{"formula": "Si dangling bond back-bonded to two Si and one O near the Al2O3/Si(001) interface", "case": "0.6 Å into the Si from interface 1, the upper (001) face of Si against Al2O3, total charge 0, reaction: Si• + HF → Si-F + H", "xc": "RPBE", "remark": "one path at one site in one model; a route with other bond changes is lower; the released atom ends up bonded, not free; not checked against measurements", "forward activation energy [eV]": 1.30, "barrier height for the reverse reaction [eV]": 1.47}
{"formula": "In-doped anatase TiO2 with 2 In on the Ti sublattice and 2 Li at interstitial sites per 8 f.u.", "case": "lowest arrangement found, stress-free, space group P1, the ideal anatase cell's axes a ≤ b, single domain at 0 K and fixed strain", "xc": "LDA", "remark": "the same calculation in r2SCAN+rVV10 missed its lab check", "effective dielectric constant along the a axis over a ±1 MV/cm field range": 34.4, "induced dipole moment per unit volume along a at 1 MV/cm (stiffer bias polarity) [μC/cm2]": 2.95, "energy storage density at 1 MV/cm along the a axis, in the stiffer sense [J/cm³]": 1.46, "change in a-axis polarization from 0 to 1 MV/cm for the field polarity with the larger response [μC/cm2]": 2.97, "energy storage density (ESD) at 1 MV/cm in the softer of the ±a directions [J/cm³]": 1.47}
{"formula": "a-Ga2O3", "case": "Ga atom (neighbours O at 1.85, 1.90 and 1.93 Å; H at 1.76 Å; nearest metal Ga at 2.89 Å; 1.75 Å from the defect) at an O vacancy holding one H (charge 0; as H on metal; the missing O was bonded to 3 Ga; nearest metals Ga at 1.7 Å, Ga at 1.8 Å, Ga at 2.1 Å, Ga at 3.4 Å and Ga at 3.4 Å)", "xc": "r2SCAN", "remark": "not checked against measurements; a learned potential made the glass; this method's Ga and In couplings were 30 to 70% too small in two measured radicals; the isotropic part lacks core polarization; this form is never the stable one in HSE06", "a_iso for ⁶⁹Ga [MHz]": 491, "⁶⁹Ga hyperfine tensor principal component with the smallest absolute value [MHz]": 465, "principal ⁶⁹Ga HFCC (middle in magnitude) [MHz]": 467, "largest-magnitude principal component of the gallium-69 hyperfine interaction [MHz]": 541}
{"formula": "amorphous oxide with a metal composition of In:Ga:Zn = 2:2:1", "case": "H atom (neighbours Ga at 1.54 Å (which has 3 O); nearest O at 2.35 and 2.60 Å) at interstitial H (charge -1; as H on metal; nearest metals Ga at 1.5 Å, Ga at 2.5 Å, In at 2.6 Å, In at 3.0 Å and In at 3.1 Å)", "xc": "HSE06 on r2SCAN geometries", "remark": "such values missed their lab check, which had only other elements; a learned potential made the glass; usually not the lowest form at this charge; includes a lasting rearrangement of the glass", "nuclear quadrupole coupling constant C_Q of ²H [MHz]": 0.084, "quadrupole asymmetry parameter η": 0.06}